## the aqueous oxidation of the Si-Si bond of SiH-Si under the dimer of a nine-atom cage cut from Si(100) and capped with H (a cluster model of silicon) by HO2⁻, 3 further explicit waters, etchant at 1 mol/L, an alternative to the lowest path found, multistep oxidation
LC-ωPBE-D3(BJ)/SMD//B3LYP-D4 results
remark: this method missed its lab check
overall free-energy barrier ΔG‡ (25 °C, largest climb from the reactants or any earlier minimum): 70.4 kJ/mol

## a-In-Ga-Zn-O (In:Ga:Zn = 2:3:1) containing an H_i defect, charge +1, as a hydroxyl whose O is bonded to Ga at 2.10 Å, In at 2.29 Å, Zn at 2.32 Å, with the next O 1.82 Å from H
r²SCAN results
remark: a learned potential made the glass; this method's wavenumbers just missed their lab check
harmonic O-H stretching frequency: 3275 1/cm
O–H bond length: 0.989 Å
Bader atomic charge of H: 0.62 e

## gas-phase abstraction Ru(C2H5)Cp(CO)2 + H → Ru(C2H4)Cp(CO)2 + H2
transition-state theory with Eckart tunneling on PBE0-D3(BJ)//ωB97X-D3(BJ) results
remark: not checked against measurements
log10 k at 100 °C (high-pressure limit, k in cm³ molecule⁻¹ s⁻¹): -11.9
log10 k at 200 °C (high-pressure limit, k in cm³ molecule⁻¹ s⁻¹): -11.7
log10 k at 300 °C (high-pressure limit, k in cm³ molecule⁻¹ s⁻¹): -11.5
log10 k at 400 °C (high-pressure limit, k in cm³ molecule⁻¹ s⁻¹): -11.3

## monoclinic hafnium(IV) oxide, substitutional Re impurity at the Hf site, net spin 3 μB at charge 0 and 2 μB at charge -1
HSE results
remark: the host also self-traps holes; such energies were too low in their lab check
vertical emission energy for radiative capture of a hole by the defect in charge state -1: 3.81 eV
vertical absorption energy for exciting a valence band electron to the defect at charge 0: 5.47 eV

## the gas-phase dissociation NH2Br⁻ (in loosely held pieces) → NHBr⁻ (as loosely held pieces) + H
ωB97M-V//ωB97X-D3(BJ) results
remark: not checked against measurements
energy change on dissociation at 0 K: 3.89 eV

## an adlayer of atomic Cl on Rh(211), 1.07 nm² cell
rev-vdW-DF2 results
average formation energy per adsorbate with respect to Cl$_{2}$ gas, 0.9 adsorbates/nm²: -2.46 eV
average formation energy per adsorbate with respect to Cl$_{2}$ gas, 3.7 adsorbates/nm²: -2.32 eV
average formation energy per adsorbate with respect to Cl$_{2}$ gas, 5.6 adsorbates/nm²: -2.19 eV
average formation energy per adsorbate with respect to Cl$_{2}$ gas, 7.5 adsorbates/nm²: -2.04 eV
average formation energy per adsorbate with respect to Cl$_{2}$ gas, 9.4 adsorbates/nm²: -1.81 eV

## perovskite compound NaTaO$_{3}$, (001) film at -3% biaxial strain, space group Pna21, pseudocubic axes a ≤ b
LDA results
remark: the same calculation in r2SCAN+rVV10 missed its lab check; the cell is polar, so this may be a frozen ferroelectric's response; r2SCAN+rVV10 missed a lab check of how strain shifts anatase's soft mode; the soft mode is very sensitive to the pseudopotentials
wavenumber of the soft transverse optical phonon polarised along a: 99 1/cm
soft-mode frequency along the b axis: 99 1/cm
soft-mode wavenumber along c: 64 1/cm
relative weight of the soft mode in the phonon part of the permittivity (E ∥ a): 0.25
soft-mode fraction of the ionic dielectric tensor component ε$_{ion}$,bb: 0.25
relative contribution of the soft mode to the lattice dielectric constant along c: 0.66

## α-aluminum(III) oxide in R$\bar{3}$c, substitutional P impurity at the Al site, charge -3, spin 1/2, about C1 symmetry, nucleus: Al with 3 O at 1.79 Å, 2.31 Å from the atom with the most spin
PBEsol on HSE06 geometries results
remark: this charge is never the stable one; the isotropic part lacks core polarization
²⁷Al Fermi contact coupling A$_{iso}$: -23.0 MHz
axial hyperfine coupling constant b of ²⁷Al with A∥ = a + 2b: -0.09 MHz

## H-covered Si0.75Ge0.25(001)-2×1, strained to the lattice of Si (−1.0%), reaction SiCl2(g) + H* → SiHCl2* (insertion in a surface bond) at a surface Si atom, 2.36 nm² cell
ωB97M-V//r2SCAN+rVV10 results
remark: not checked against measurements; one random arrangement of the alloy
binding energy before reaction (negative if bound): -0.56 eV
overall reaction energy, from the separated reactants to the product: -1.79 eV

## clean NiSi(010) (Pnma setting, b the shortest axis), C atom (bonded to 3 H and Ga; one of 2 alike) of intact adsorbed GaMe3, coverage 0.89 per nm²
PBEsol ΔSCF on r2SCAN+rVV10 geometries results
remark: its lab check passed, but had no case like this; the thin slab distorts; the surface is metastable, as it has a lower form; at best metastable, as a reacted form is lower
C 1s core-electron binding energy (CEBE) from E$_{F}$ on a scale anchored to one measured line: 283.25 eV

## beta-Ga2O3 in C2/m, N on O's site next to N on O's site, charge 0, on the O site with 3 Ga at 1.84 to 1.94 Å
r²SCAN results
mean Bader charge per atom for 4 Ga atoms lying 2.3 Å from the defect center: 1.83 e
mean Bader charge per atom for 2 Ga atoms lying 2.4 Å from the defect center: 1.94 e
mean Bader charge per atom for 4 O atoms lying 2.7 Å from the defect center: -1.31 e
mean Bader charge per atom for 4 O atoms lying 3.6 Å from the defect center: -1.30 e
Bader charge of one O atom 3.9 Å from the defect center: -1.30 e
Bader charge of one Ga atom 4.4 Å from the defect center: 2.00 e

## reaction AlH(PH$_{3}$)(g) + e⁻ → AlH⁺(g) + PH$_{3}$(g) + 2e⁻
PBE0-D3(BJ)//ωB97X-D3(BJ) results
remark: not checked against measurements
thermochemical threshold at 0 K: 8.49 eV

## silicon (001) (clean, 2x1 reconstruction), band of the Si-Si stretch of Si bonded to three Cl and Si (mixed with the symmetric Si-Cl stretch of Cl bonded to Si; one mode per cell) at the reacting site after the step SiHCl3(g) → SiCl3* + H* (at the two atoms of one dimer (bare Si and bare Si)), 2.4 nm² cell
r2SCAN+rVV10 results
remark: the product may have lower forms
average bond length for the stretching mode: 2.335 Å
longitudinal interatomic force constant (Cartesian IFC) of the bond: 9.4 eV/Å²
fraction of the band's vibrational character from the assigned motion: 42 %

## a-InGaZnO (In:Ga:Zn = 1:3:2), Ga atom (neighbours O at 1.84, 1.86 and 1.86 Å; nearest metal Ga at 2.85 Å; 1.84 Å from the defect) with the most spin in its sphere at an O vacancy holding one H (charge 0; as H on metal; the missing O was bonded to 3 Ga; nearest metals Ga at 1.8 Å, Ga at 1.8 Å, Ga at 2.0 Å, Ga at 3.5 Å and Zn at 3.5 Å)
LAK on r2SCAN geometries results
remark: not checked against measurements; a learned potential made the glass; it may ionize in a larger cell; the isotropic part lacks core polarization; this form is never the stable one in HSE06
isotropic ⁶⁹Ga hyperfine interaction A$_{iso}$: 1580 MHz
⁶⁹Ga hyperfine tensor principal component with the smallest absolute value: 1519 MHz
principal value of A(⁶⁹Ga) with the second-largest magnitude: 1522 MHz
largest-magnitude ⁶⁹Ga A-tensor principal component: 1698 MHz

## OH-terminated α-cristobalite SiO$_{2}$(101) bearing 4.9 single Si–OH groups per square nanometer, O atom (in C9H17HfN2O3; bonded to 2 O) of the adsorbed product of the step O-Hf(C5H5)(NMe2)2* + O3 → O-Hf(C5H5)(NMe2)(NMeCH2-OOOH)* (earlier: HfCp(NMe2)3 binds at O-H and loses NMe2 as HNMe2), coverage 0.61 per nm²
PBEsol ΔSCF on r2SCAN+rVV10 geometries results
remark: not checked against measurements; the product may have lower forms; less sure, as electrons probably drifted into a level that the hole pulls down
core-level O 1s binding-energy shift (relative to O bonded to 2 O in gaseous O3): -6.50 eV

## single gas-phase pair of neutral Cl and Cu atoms, lowest electronic state found, spin-unrestricted
scalar-relativistic r2SCAN results
number of excess majority-spin electrons at a distance of 0.2 Å: 2
number of excess majority-spin electrons at a distance of 0.25 Å: 2
number of excess majority-spin electrons at a distance of 0.3 Å: 2
number of excess majority-spin electrons at a distance of 0.35 Å: 2
number of excess majority-spin electrons at a distance of 0.4 Å: 2
number of excess majority-spin electrons at a distance of 0.45 Å: 2

## c-boron nitride, substitutional C impurity at the B site, charge +1
HSE results
interatomic separation r(C-N) for the 4 N atoms closest to C: 1.50 Å
C–N stretching force constant for the 4 nearest N neighbors: 10.0 eV/Å²

## InGaZnO$_{4}$ (amorphous, quench rate = 3 K/ps), O atom (neighbours Ga at 1.94 Å (which has 5 O), Ga at 1.99 Å (5 O), Zn at 2.06 Å (4 O), In at 2.22 Å (6 O); H at 2.24 Å; 2.24 Å from the defect) at interstitial H (charge 0; as H on metal; nearest metals In at 2.0 Å, Ga at 2.1 Å, Ga at 2.7 Å, Ga at 2.7 Å and In at 2.8 Å)
LAK on r2SCAN geometries results
remark: a learned potential made the glass; the structure isn't a minimum in HSE06; this form is never the stable one in HSE06
N$_{s}$↑ − N$_{s}$↓ in the atom's PAW sphere: 0.003 electrons
p-projected spin density integrated over the atomic PAW sphere: 0.078 electrons

## *CH$_{3}$CH$_{2}$CH$_{3}$ → *CH$_{3}$CH$_{2}$CH$_{2}$ + *H over Ru(10$\bar{1}$5)
rev-vdW-DF2 results
length of the breaking C-H bond in the transition state: 1.53 Å
ν$_{imag}$ of the transition state (magnitude, slab frozen): 834 1/cm
q$_{ads}$(TS), net Bader charge: -0.11 e
ZPE correction to the forward barrier: -0.17 eV

## one scandium atom on a suspended hexagonal BN single layer with one nitrogen monovacancy
rev-vdW-DF2 on r2SCAN+rVV10 geometries results
remark: the same calculation in r2SCAN+rVV10 missed its lab check; a lower state that displaces an atom of the sheet isn't counted
E$_{b}$ at the lowest-energy site, relative to the free atom (positive = bound): 2.35 eV
ΔE$_{min}$ (ref. adatom on pristine sheet): -1.82 eV

## W single atom + V_S(top) in free-standing 1T-PtS$_{2}$ monolayer, where it lands from below
r2SCAN+rVV10 results
QTAIM charge of W: 1.19 e
shortest tungsten–sulfur distance: 2.25 Å
shortest tungsten–platinum distance: 2.85 Å

## bare Ir(111), reaction N2H4 → NH2* + NH2* (dissociative adsorption), 1.02 nm² cell
RPBE//r2SCAN+rVV10 results
remark: r2SCAN+rVV10 missed its lab check on barriers
ΔE‡ (from the adsorbed state): 0.22 eV
transition-state energy relative to the separated reactants: -0.40 eV
activation energy for the back reaction: 0.42 eV

## clean W(110), reaction Mo(CO)6 → Mo(CO)5* + CO* at a full inhibitor layer of 1-hexyne (bound by BuCCH → C6H9* + ½ H2; 5.4 per nm²), 1.48 nm² cell, gas at 10 Pa
transition-state theory on r2SCAN+rVV10 results
remark: not checked against measurements; from a constrained structure, not a true saddle; with estimated vibrations
activation energy for reaction out of the adsorbed state from the Arrhenius equation at 250 °C: 4.46 eV
log₁₀ of the Arrhenius prefactor for the surface reaction starting from the adsorbed state, in s⁻¹, at 250 °C: 10.0
base-10 logarithm of the unimolecular rate constant from the adsorbed state in s⁻¹ at 250 °C: -33.0
base-10 logarithm of the reactive sticking coefficient, 250 °C: -46.1

## gaseous GaCl3(py), name: trichloro(pyridine)gallium
binary-encounter-Bethe (BEB) theory on Hartree-Fock orbitals with an ωB97M-V threshold results
remark: not checked against measurements
total electron-impact ionization cross section Q$_{ion}$(12 eV): 0.250 Å²
total electron-impact ionization cross section Q$_{ion}$(15 eV): 2.83 Å²
total electron-impact ionization cross section Q$_{ion}$(20 eV): 7.69 Å²
total electron-impact ionization cross section Q$_{ion}$(30 eV): 14.8 Å²
total electron-impact ionization cross section Q$_{ion}$(50 eV): 21.1 Å²
total electron-impact ionization cross section Q$_{ion}$(70 eV): 22.5 Å²

## bare (101) surface of anatase TiO$_{2}$, surface Ti atom (bonded to 5 O, and to Cl of the adsorbate; 0.6 Å below the adsorbate-free surface's top heavy atom) beside the adsorbed product of the step MoO2Cl2 → MoO2Cl* + Cl*, coverage 0.86 per nm²
HSE06 ΔSCF on r2SCAN+rVV10 geometries results
remark: its lab check passed, but had no case like this; its calibration, in a metal, may not carry over; the product may have lower forms; less sure for a transition metal in a compound
Ti 2p3/2 binding energy (referenced to the vacuum level of the adsorbate-free surface, calibrated to one measured line): 463.74 eV

## gaseous SrMe, name: methylstrontium
ωB97M-V//ωB97X-D3(BJ) results
remark: not checked against measurements
vertical ionization energy: 5.07 eV
adiabatic ionization energy: 5.06 eV
vertical electron affinity EA_v: 0.84 eV
AEA: 0.89 eV
vertical detachment energy (VDE) of the anion: 0.88 eV

## one tungsten atom on an unsupported 1H-phase MoS$_{2}$ monolayer with one sulfur vacancy on the upper side, at the transition state for passing through
r2SCAN+rVV10 results
height above the mid-plane of the sheet: 0.29 Å
QTAIM charge of W: 0.98 e
Hirshfeld moment on W: 0.04 μB
total magnetization: 0 μB
shortest tungsten–sulfur distance: 2.32 Å
shortest tungsten–molybdenum distance: 2.39 Å

## Ge(100)-(2×1) surface bearing one OH and one H per Ge–Ge dimer (all OH on the same side of the row) plus adsorbed atomic nitrogen, coverage 0.78 per nm²
r2SCAN+rVV10 results
remark: not checked against measurements; the gap nearly closes, so it's sensitive to the cell and method; at best metastable, as a reacted form is lower in r2SCAN+rVV10; a bond of the surface opens
adsorbate binding energy E$_{b}$ (more negative = stronger binding): -3.48 eV
E(adsorbate/surface) − E(surface) − ½E(N$_{2}$): 1.31 eV

## reaction BH(OH)(g) + e⁻ → B(OH)(g) + H⁻(g)
CCSD(T)//ωB97X-D3(BJ) results
remark: not checked against measurements
thermochemical threshold at 0 K: 1.54 eV

## dizirconium silicide in I4/mcm, r2SCAN structure
r2SCAN+SOC + Boltzmann transport with a constant mean free path results
remark: not checked against measurements
transverse orbital magnetoresistance ratio averaged over three axes for field times mean free path of 100 T nm: 2.0 %
transverse orbital magnetoresistance ratio averaged over three axes for field times mean free path of 1000 T nm: 64 %
orbital Δρ/ρ (B ∥ I, three-axis average, Bℓ = 100 T nm): 0.80 %
orbital Δρ/ρ (B ∥ I, three-axis average, Bℓ = 1000 T nm): 13 %

## splitting of adsorbed (CH$_{3}$)$_{3}$CNH into adsorbed (CH$_{3}$)$_{3}$CN and one hydrogen adatom on the silicon-terminated (10$\bar{1}$1) plane of hexagonal MoSi$_{2}$
rev-vdW-DF2 results
length of the breaking N-H bond in the transition state: 1.48 Å
ν$_{imag}$ of the transition state (magnitude, slab frozen): 1381 1/cm
q$_{ads}$(TS), net Bader charge: -1.27 e
ZPE correction to the forward barrier: -0.21 eV

## elemental tantalum in Im$\bar{3}$m, random distribution of interstitial boron, 12.0 per 100 lattice sites
r2SCAN on PBEsol geometries results
electronic density of states at the Fermi energy, N(E$_{F}$): 0.91 states/(eV atom)